Computed values

Ge1 Mg1 N4 Pb2 in I-4, In incorporated on the Ge sublattice (InGe), 1 in 4 by r2SCAN+D3(BJ) (remark: doubtful: it includes the strain energy of another functional's geometry) -> substitution energy 0.72 eV
V in Im-3m, (110) surface, 8.4 Å film by DFT (PBE) (remark: doubtful: it includes the strain energy of another functional's geometry) -> surface energy 2.41 J/m2 [experiment: V (bcc, Im-3m): mean surface energy 2.5 J/m²]
As1 O4 Sb1, F incorporated on the O sublattice (FO) (site 3 of 3) in a sheet, 1 in 16 by PBEsol+D3 (remark: doubtful) -> electron affinity 4.99 eV
Co, (0001) film, about 10 Å thick, with Cu for the outermost Co by DFT (PBEsol) -> magnetic moment 0.96 μB/atom
TiW4 in C2/m, (110) surface, 8.4 Å film by DFT (PBEsol) -> mean distance to the nearest neighbour 2.580 Å, distance between the film's outermost nuclei 7.185 Å, shortest distance between two atoms 2.499 Å
La2 Lu1 O6 Y1 in P3m1, (11-20) surface, 7.6 Å film by DFT (PBE) -> surface energy 0.93 J/m2
Pd2Ni3 in Immm, (001) surface, 6.6 Å film by DFT (PBEsol) -> density of states within about 0.2 eV of the Fermi level 1.706 states/eV per atom, spin polarisation near the Fermi level -75.08 %, largest spin moment on one atom 0.853 μB
Ba1 Br1 P1 Yb1 in R3m, (11-20) surface, 8.9 Å film by DFT (PBE) -> surface energy 0.57 J/m2
PtPd3Ni2Si3 in Amm2 by PW91 -> computed band gap 0.00 eV
Al1 As6 Ga5 in Cm, (010) surface, 6.1 Å film by DFT (PBE) -> surface energy 0.60 J/m2
Ag1 Al4 in C2/m, (100) surface, 4.1 Å film by DFT (PBEsol) -> mean distance to the nearest neighbour 2.687 Å, distance between the film's outermost nuclei 2.423 Å, shortest distance between two atoms 2.651 Å
Hf1 S1 Se1 in P63mc by vdW-DF-cx -> computed band gap 0.00 eV
ScAlN2 in R3m, C substituting for N (next to 3 Al and 1 Sc), 1 in 14 by PBE0 (remark: doubtful) -> computed widest gap near the Fermi level 3.184 eV
Al1 Na1 Si1 in P4/nmm, (100) surface, 4.1 Å film by AM05 -> electron affinity 2.32 eV
Hf1 S1 Te1 in P3m1, free-standing 2D crystal, 1 layer by DFT-LDA (remark: doubtful: it includes the strain energy of another functional's geometry) -> formation energy -1.19 eV/atom
2H-CuInO2 in P63/mmc, Pb substituting for In, 1 in 8 by DFT (PBEsol) -> lattice constant a 3.344 Å, lattice constant c 11.58 Å, mean distance from the doped site to its 6 nearest neighbours 2.333 Å, change in volume per atom 2.438 %